First-principles data

| crystal | symmetry | case | method | isotropic ¹⁷O hyperfine coupling a [MHz] | axial ¹⁷O hyperfine coupling b (A∥ = a + 2b) [MHz] | quadrupole coupling eQVzz/h of ¹⁷O [MHz] | net spin on the atom (in its Voronoi cell) [electrons] |
|---|---|---|---|---|---|---|---|
| monoclinic HfO2 | P21/c | Ni on Hf's site, charge -2, spin 1, about C1 symmetry, nucleus: O with 3 Hf at 2.10 to 2.18 Å and 1 Ni at 2.29 Å, 2.29 Å from the atom with the most spin | PBEsol on HSE06 geometries | -12.7 | -3.41 | -0.81 | 0.036 |